{"formula": "(10-10)-oriented In1 N3 Ti2 surface", "sg": "P-3m1", "case": "thickness t = 10.6 Å", "xc": "GGA-PBEsol", "mean nearest-neighbour distance [Å]": 1.986, "z_max − z_min of the slab's atomic positions [Å]": 10.16, "shortest interatomic distance [Å]": 1.794}